Simulation summary

According to r2SCAN, ScPdAu₄ [No. 12] has a small-sphere absorption in water over the 400–700 nm range of 15 μm²/μm³ and a small-sphere absorption in water over the 700–1350 nm range of 5.4 μm²/μm³. At the r2SCAN level, Pt₂Cu₅Au₂ [No. 12] shows a small-sphere absorption in water over the 400–700 nm range of 19 μm²/μm³ and a small-sphere absorption in water over the 700–1350 nm range of 4.8 μm²/μm³. At the r2SCAN level, BaPdGa [No. 57] shows a small-sphere absorption in water over the 400–700 nm range of 21 μm²/μm³ and a small-sphere absorption in water over the 700–1350 nm range of 4.5 μm²/μm³. At the r²SCAN+rVV10 level, La₂CuSe [No. 63] shows a small-sphere absorption in water over the 400–700 nm range of 30 μm²/μm³ and a small-sphere absorption in water over the 700–1350 nm range of 8.9 μm²/μm³. According to r2SCAN, SrCaGe₄ [No. 71] has a small-sphere absorption in water over the 400–700 nm range of 12 μm²/μm³ and a small-sphere absorption in water over the 700–1350 nm range of 13 μm²/μm³. According to r2SCAN, VCrFe₆ [No. 200] has a small-sphere absorption in water over the 400–700 nm range of 10 μm²/μm³ and a small-sphere absorption in water over the 700–1350 nm range of 3.5 μm²/μm³. According to r2SCAN, Ca₂Rh₅InGa₂ [No. 127] has a small-sphere absorption in water over the 400–700 nm range of 21 μm²/μm³ and a small-sphere absorption in water over the 700–1350 nm range of 6.7 μm²/μm³. According to r2SCAN, Mg₂MoRh₃ [No. 123] has a small-sphere absorption in water over the 400–700 nm range of 14 μm²/μm³ and a small-sphere absorption in water over the 700–1350 nm range of 4.0 μm²/μm³. At the r2SCAN level, SrMgAg₂Au₄ [No. 166] shows a small-sphere absorption in water over the 400–700 nm range of 28 μm²/μm³ and a small-sphere absorption in water over the 700–1350 nm range of 3.4 μm²/μm³. At the r2SCAN level, TbNiB₄ [No. 139] shows a small-sphere absorption in water over the 400–700 nm range of 18 μm²/μm³ and a small-sphere absorption in water over the 700–1350 nm range of 6.0 μm²/μm³. According to r2SCAN, HoRhGe [Pnma] has a small-sphere absorption in water over the 400–700 nm range of 15 μm²/μm³ and a small-sphere absorption in water over the 700–1350 nm range of 6.6 μm²/μm³. At the r2SCAN level, AgZn₂MnS₄ [No. 121] shows a small-sphere absorption in water over the 400–700 nm range of 2.8 μm²/μm³ and a small-sphere absorption in water over the 700–1350 nm range of 16 μm²/μm³. According to r2SCAN, LaIn₂Sn₂ [No. 63] has a small-sphere absorption in water over the 400–700 nm range of 11 μm²/μm³ and a small-sphere absorption in water over the 700–1350 nm range of 2.7 μm²/μm³. According to r2SCAN, CaAu₄Al₈Si [No. 139] has a small-sphere absorption in water over the 400–700 nm range of 17 μm²/μm³ and a small-sphere absorption in water over the 700–1350 nm range of 6.9 μm²/μm³. According to r2SCAN, ScIr₅Ga₄ [No. 123] has a small-sphere absorption in water over the 400–700 nm range of 15 μm²/μm³ and a small-sphere absorption in water over the 700–1350 nm range of 7.2 μm²/μm³. According to r2SCAN, CoNiPdPt [No. 119] has a small-sphere absorption in water over the 400–700 nm range of 13 μm²/μm³ and a small-sphere absorption in water over the 700–1350 nm range of 3.6 μm²/μm³.